Calculated properties

With HSE06, we obtain for substitutional Pd in diamond cubic silicon (Fd-3m, #227) (overall spin moment 0 μB when the defect charge is +2, 1 μB when it is +1) (remark: such barriers missed their lab check, and real ones can be far lower) a Marcus-theory energy barrier to electron capture, initial charge +2 of 1.73 eV, a classical hole-capture energy barrier from the crossing of the configuration-coordinate curves, initial charge +1 of 0.02 eV and a Marcus barrier height for hole trapping at the defect with charge +1 of 0.02 eV.